Simulation summary

HSE06 run on ordered TaAs₀.₄P₀.₆ [P-6m2] finished: volume = 16.2 Å3/atom
r2SCAN run on gamma-CuTi-type TiAg, +1.2% shear strain between [100] and [001] finished: lowest Γ-point phonon frequency excluding acoustic modes (imaginary reported as negative) = 91.81 cm-1
PBEsol run on Ti3NiPd2Ge3 [Amm2] finished: bulk modulus B = 171 GPa
LDA run on ordered PbSnS₀.₅Se₁.₅ [Pmm2], +0.75% uniaxial strain along [010] finished: computed band-gap energy = 0.00 eV